Ca$_{2}$Si$_{8}$PoO$_{20}$ [I422, No. 97] by r2SCAN → mean atoms-in-molecules (AIM) basin volume for Ca 11.7 Å^3, mean atoms-in-molecules (AIM) basin volume for Si 2.8 Å^3, mean atoms-in-molecules (AIM) basin volume for Po 14.0 Å^3, mean atoms-in-molecules (AIM) basin volume for O 16.9 Å^3
LaYRhGe [Amm2, No. 38] by r2SCAN → mean atoms-in-molecules (AIM) basin volume for La 23.7 Å^3, mean atoms-in-molecules (AIM) basin volume for Y 17.2 Å^3, mean atoms-in-molecules (AIM) basin volume for Rh 27.4 Å^3, mean atoms-in-molecules (AIM) basin volume for Ge 27.6 Å^3
Ag$_{2}$GaTe$_{3}$ [Cc, No. 9] by r2SCAN+rVV10 → mean atoms-in-molecules (AIM) basin volume for Ag 24.5 Å^3, mean atoms-in-molecules (AIM) basin volume for Ga 18.3 Å^3, mean atoms-in-molecules (AIM) basin volume for Te 37.9 Å^3
Mg$_{2}$NiBr$_{6}$ [C2/m, No. 12] by r2SCAN+U+rVV10 → mean atoms-in-molecules (AIM) basin volume for Mg 5.8 Å^3, mean atoms-in-molecules (AIM) basin volume for Ni 11.3 Å^3, mean atoms-in-molecules (AIM) basin volume for Br 34.5 Å^3
Ca$_{3}$Au$_{4}$Al$_{4}$ [Immm, No. 71] by r2SCAN → mean atoms-in-molecules (AIM) basin volume for Ca 13.6 Å^3, mean atoms-in-molecules (AIM) basin volume for Au 35.7 Å^3, mean atoms-in-molecules (AIM) basin volume for Al 10.5 Å^3
V$_{5}$W$_{5}$Cr$_{2}$ [C2/m, No. 12] by r2SCAN → mean atoms-in-molecules (AIM) basin volume for V 10.7 Å^3, mean atoms-in-molecules (AIM) basin volume for W 18.2 Å^3, mean atoms-in-molecules (AIM) basin volume for Cr 12.2 Å^3
Ba$_{2}$RhPt$_{3}$As$_{4}$ [P$\bar{4}$m2, No. 115] by r2SCAN → mean atoms-in-molecules (AIM) basin volume for Ba 23.6 Å^3, mean atoms-in-molecules (AIM) basin volume for Rh 19.6 Å^3, mean atoms-in-molecules (AIM) basin volume for Pt 22.4 Å^3, mean atoms-in-molecules (AIM) basin volume for As 18.8 Å^3
La$_{2}$Au$_{7}$Zn$_{12}$ [P$\bar{3}$, No. 147] by r2SCAN → mean atoms-in-molecules (AIM) basin volume for La 22.3 Å^3, mean atoms-in-molecules (AIM) basin volume for Au 24.6 Å^3, mean atoms-in-molecules (AIM) basin volume for Zn 14.4 Å^3
V$_{3}$Mo$_{2}$Cr [Cmmm, No. 65] by r2SCAN → mean atoms-in-molecules (AIM) basin volume for V 11.7 Å^3, mean atoms-in-molecules (AIM) basin volume for Mo 17.2 Å^3, mean atoms-in-molecules (AIM) basin volume for Cr 13.4 Å^3
LaMgZn [Pmma, No. 51] by r2SCAN → mean atoms-in-molecules (AIM) basin volume for La 26.9 Å^3, mean atoms-in-molecules (AIM) basin volume for Mg 18.5 Å^3, mean atoms-in-molecules (AIM) basin volume for Zn 27.0 Å^3
MoFeB [Pnma, No. 62] by r2SCAN → mean atoms-in-molecules (AIM) basin volume for Mo 12.7 Å^3, mean atoms-in-molecules (AIM) basin volume for Fe 9.7 Å^3, mean atoms-in-molecules (AIM) basin volume for B 9.1 Å^3
SrPt$_{5}$ [P6/mmm, No. 191] by r2SCAN → mean atoms-in-molecules (AIM) basin volume for Sr 16.9 Å^3, mean atoms-in-molecules (AIM) basin volume for Pt 19.0 Å^3
C32H32N2 [P-1] by r2SCAN+rVV10 → mean atoms-in-molecules (AIM) basin volume for C 10.0 Å^3, mean atoms-in-molecules (AIM) basin volume for H 6.6 Å^3, mean atoms-in-molecules (AIM) basin volume for N 10.7 Å^3
La$_{2}$MgAl$_{7}$ [P$\bar{4}$m2, No. 115] by r2SCAN → mean atoms-in-molecules (AIM) basin volume for La 24.5 Å^3, mean atoms-in-molecules (AIM) basin volume for Mg 7.0 Å^3, mean atoms-in-molecules (AIM) basin volume for Al 23.2 Å^3
Zr5In6 [Immm] by r2SCAN → mean atoms-in-molecules (AIM) basin volume for Zr 18.6 Å^3, mean atoms-in-molecules (AIM) basin volume for In 26.3 Å^3
Sc$_{2}$Ir$_{3}$Ga$_{9}$ [Cmcm, No. 63] by r2SCAN → mean atoms-in-molecules (AIM) basin volume for Sc 11.7 Å^3, mean atoms-in-molecules (AIM) basin volume for Ir 22.4 Å^3, mean atoms-in-molecules (AIM) basin volume for Ga 14.6 Å^3
BaScIO$_{6}$ [P312, No. 149] by r2SCAN → mean atoms-in-molecules (AIM) basin volume for Ba 26.1 Å^3, mean atoms-in-molecules (AIM) basin volume for Sc 8.6 Å^3, mean atoms-in-molecules (AIM) basin volume for I 8.5 Å^3, mean atoms-in-molecules (AIM) basin volume for O 16.4 Å^3
FeAlF$_{6}$ [R$\bar{3}$, No. 148] by r2SCAN+U → mean atoms-in-molecules (AIM) basin volume for Fe 7.1 Å^3, mean atoms-in-molecules (AIM) basin volume for Al 3.0 Å^3, mean atoms-in-molecules (AIM) basin volume for F 13.8 Å^3
VFe$_{4}$Ir [C2/m, No. 12] by r2SCAN → mean atoms-in-molecules (AIM) basin volume for V 10.4 Å^3, mean atoms-in-molecules (AIM) basin volume for Fe 11.7 Å^3, mean atoms-in-molecules (AIM) basin volume for Ir 18.5 Å^3
AsI [C2/m, No. 12] by r2SCAN+rVV10 → mean atoms-in-molecules (AIM) basin volume for As 23.6 Å^3, mean atoms-in-molecules (AIM) basin volume for I 41.4 Å^3
Th$_{2}$CuSi$_{3}$ [P$\bar{6}$m2, No. 187] by r2SCAN → mean atoms-in-molecules (AIM) basin volume for Th 22.6 Å^3, mean atoms-in-molecules (AIM) basin volume for Cu 16.7 Å^3, mean atoms-in-molecules (AIM) basin volume for Si 19.8 Å^3
RbK2Tl3Br6 (rubidium potassium thallium bromide) [No. 12] by r2SCAN+rVV10 → mean atoms-in-molecules (AIM) basin volume for Rb 28.5 Å^3, mean atoms-in-molecules (AIM) basin volume for K 22.1 Å^3, mean atoms-in-molecules (AIM) basin volume for Tl 33.6 Å^3, mean atoms-in-molecules (AIM) basin volume for Br 43.8 Å^3
C$_{21}$H$_{28}$Cl$_{6}$O$_{3}$ [P1, No. 1] by r2SCAN+rVV10 → mean atoms-in-molecules (AIM) basin volume for C 8.2 Å^3, mean atoms-in-molecules (AIM) basin volume for H 6.0 Å^3, mean atoms-in-molecules (AIM) basin volume for O 14.7 Å^3, mean atoms-in-molecules (AIM) basin volume for Cl 29.4 Å^3
Li$_{3}$Fe$_{2}$RhO$_{6}$ [C2/m, No. 12] by r2SCAN+U → mean atoms-in-molecules (AIM) basin volume for Li 3.0 Å^3, mean atoms-in-molecules (AIM) basin volume for Fe 7.4 Å^3, mean atoms-in-molecules (AIM) basin volume for Rh 11.6 Å^3, mean atoms-in-molecules (AIM) basin volume for O 12.4 Å^3